Simulation summary

interstitial O near the interface of amorphous HfO2 on amorphous Al2O3, 5.8 Å into the amorphous HfO2 from interface 1, bonded to 3 Hf + 1 O at charge +2, bonded to 4 Hf at charge -2; HISS (remark: one site in one model; a metastable level in HSE06; includes a wider rearrangement of the stack; the defect moves or rebonds away from this site; not converged with the cell's size; its depth differs with its charge; the same calculation in HSE06 missed its lab check); transition level above valence band of amorphous HfO2 (0/-1) 2.32 eV; transition level above valence band of amorphous HfO2 (-1/-2) 1.41 eV
O vacancy near the amorphous HfO2/amorphous SiO2 interface (model 2), 0.3 Å deep in a-HfO2, measured from interface 1; DFT (r2SCAN) (remark: one site in one model; a metastable level in HSE06; the same calculation in HSE06 missed its lab check); transition level above valence band of amorphous HfO2 (+1/0) 1.92 eV